Ga3ZnIr2Fe4Ru2Ti4 (space group Fmm2, No. 42); PBEsol; density: 10.22 g/cm³; mean distance to the nearest neighbour: 2.552 Å; lattice constant a: 8.374 Å; lattice constant b: 8.375 Å; lattice constant c: 11.83 Å; mean distance from Ga to its 8 nearest neighbours: 2.561 Å